Simulation summary

Tl2BaO2 [R-3m] by rev-vdW-DF2 → volumetric mass density 8.41 g cm⁻³, energy relative to competing phases -14 meV per atom
ω-titanium by PBEsol → volumetric mass density 4.83 g cm⁻³, energy relative to competing phases 0 meV per atom, total DOS at the Fermi energy 0.91 per eV per atom [measured: Ti (P63/mmc): density = 4.5 g/cm³ (wire)]